According to r²SCAN+D3(BJ), a sheet of HfTe2 (space group R-3m) (3 layers) has an average nearest-neighbor distance of 2.880 Å, a geometric thickness (center to center of the outermost atoms) of 17.42 Å and an avg. interlayer spacing of 6.961 Å.